Computed values

* Ni3Fe3V2 in Pmmm: r2SCAN (remark: metallic, and in good metals electrons carry most of the heat) Pugh ratio (K/G) 2.00, longitudinal wave speed c_L 6.04 km/s, shear-wave speed c_s 3.31 km/s, average sound velocity 3.69 km/s, Debye characteristic temperature 488 K, minimum phonon thermal conductivity 1.4 W/(m·K)